Calculated properties

single gas-phase pair of neutral Mo and Cs atoms, lowest-energy state found, zero impact parameter, as a function of c.m. collision energy / scalar-relativistic ωB97M-V (remark: not checked against measurements) / distance of closest approach (at 1 eV) 2.387 Å / distance of closest approach (at 3 eV) 2.136 Å / distance of closest approach (at 10 eV) 1.830 Å / distance of closest approach (at 30 eV) 1.560 Å / distance of closest approach (at 100 eV) 1.257 Å / distance of closest approach (at 300 eV) 0.980 Å
single gas-phase pair of neutral Y and Au atoms, lowest-energy state found, zero impact parameter, as a function of c.m. collision energy / scalar-relativistic Hartree-Fock (remark: not checked against measurements) / distance of closest approach (at 1 eV) 2.142 Å / distance of closest approach (at 3 eV) 2.008 Å / distance of closest approach (at 10 eV) 1.755 Å / distance of closest approach (at 30 eV) 1.488 Å / distance of closest approach (at 100 eV) 1.205 Å / distance of closest approach (at 300 eV) 0.965 Å
an isolated pair of neutral B and Ba atoms, lowest electronic state found, head-on collision, by centre-of-mass energy / scalar-relativistic ωB97M-V (remark: not checked against measurements) / distance of closest approach (at 1000 eV) 0.4158 Å / distance of closest approach (at 3000 eV) 0.2607 Å
single gas-phase pair of neutral Ag and Cs atoms, lowest-energy state found, zero impact parameter, as a function of c.m. collision energy / scalar-relativistic Hartree-Fock (remark: not checked against measurements) / distance of closest approach (at 1000 eV) 0.733 Å / distance of closest approach (at 3000 eV) 0.528 Å